compound; functional; remark; surface stress change [N/m]
I on Si(111) at +1% strain; PBEsol; counted from the hydrogen-terminated face; -1.56